First-principles data

Task: estimate the rev-vdW-DF2 result for trigonal GaBNP (space group #156).
Answer: volume per atom 13.3 A^3/atom